DFT results

[optB88-vdW] HfNi2Si2 (I4/mmm): formation energy = -0.69 eV per atom
[PET-OMat-S (machine-learned potential)] PdAu2InSb2 (P-4m2): formation energy = -0.08 eV per atom
[r²SCAN+rVV10] Ta5VC6 (P-3m1): formation energy = -0.71 eV per atom
[DFT-PBEsol] SrCuAgGeS3Se (P1): formation energy = -0.75 eV per atom
[PET-OMAD-S (machine-learned potential)] SrIrCuZn (R3m): formation energy = -0.18 eV per atom
[DFT-r2SCAN] TlLaF4 (P4/mmm): formation energy = -3.63 eV per atom
[DFT-PBEsol] Si5GeP8 (Cc): formation energy = 0.01 eV per atom
[DFT-HSE06] La2GaZn2Ge (P-6m2) (remark: doubtful: it includes the strain energy of another functional's geometry): formation energy = -0.66 eV per atom
[DFT-PBEsol] LaWN3 (Cmcm): formation energy = -1.02 eV per atom
[SevenNet-l3i5 (machine-learned potential)] Al7P4Sb3 (R3): formation energy = -0.39 eV per atom
[PET-OMAD-S (machine-learned potential)] WMoCuPt (Pmmm): formation energy = 0.00 eV per atom
[DFT-r2SCAN] SrMg4AsP7 (P1): formation energy = -0.60 eV per atom
[SCAN] SrPtCu4 (P-6m2): formation energy = -0.29 eV per atom
[LAK] Be2Zr (P6/mmm): formation energy = -0.21 eV per atom
[DFT-HSE06] lutetium orthotantalate (LuTaO4) (Cmc21): formation energy = -3.27 eV per atom
[SOGGA] Ir6Ge2Si (P-6): formation energy = -0.10 eV per atom